Computed values

YHf2Zr3N6 [C2/m]
functional: r2SCAN meta-GGA
bare Drude plasma energy: 6.58 eV
unscreened plasma energy (minimum over polarisation directions): 5.60 eV
energy of the lowest plasmon mode: 2.98 eV
extent of the optically clear region above the plasmon energy: 0.05 eV
negative of the ratio of the real to the imaginary part of the permittivity at 633 nm: 6.0
solar absorptivity of the opaque material: 16 %

Gd<sub>3</sub>MgAlS<sub>7</sub> [P6<sub>3</sub>, No. 173]
functional: r2SCAN meta-GGA
effective hole mass parallel to the ab plane: 0.95 m_e
m*<sub>h</sub>,∥c: 1.7 m_e

AlSiS<sub>3</sub> [P-31m, No. 162]
functional: r²SCAN+rVV10
nearest-neighbour bond length d(Si–S): 2.14 Å
nearest-neighbour bond length d(Al–S): 2.46 Å

Tl<sub>2</sub>Cu<sub>3</sub>Br<sub>8</sub> [C2/m, No. 12]
functional: r²SCAN+U+rVV10
interband imaginary permittivity ε″ at 0.5 eV: 17
interband imaginary permittivity ε″ at 0.75 eV: 15
interband imaginary permittivity ε″ at 1 eV: 9.6
interband imaginary permittivity ε″ at 1.25 eV: 7.0
interband imaginary permittivity ε″ at 1.5 eV: 6.3
interband imaginary permittivity ε″ at 2 eV: 3.5